DFT results

- GaAs/AlP on Al0.5Ga0.5As(001): HSE06 + SOC CBM of AlP relative to GaAs -0.329 eV, VBM of GaAs relative to AlP 0.914 eV, calculated E_g(GaAs) 1.29 eV, calculated E_g(AlP) 1.87 eV
- In0.8125Ga0.1875As/In0.25Al0.75As0.75Sb0.25 on InP(001): HSE06 + SOC CBM of In0.25Al0.75As0.75Sb0.25 relative to In0.8125Ga0.1875As 1.01 eV, VBM of In0.8125Ga0.1875As relative to In0.25Al0.75As0.75Sb0.25 0.157 eV, calculated E_g(In0.8125Ga0.1875As) 0.421 eV, calculated E_g(In0.25Al0.75As0.75Sb0.25) 1.59 eV